DFT results

At the r2SCAN level, orthorhombic tungsten beryllium boride W2BeB [Amm2, no. 38] shows an adsorption energy of H2O less that of NH3 by r2SCAN of 0.421 eV.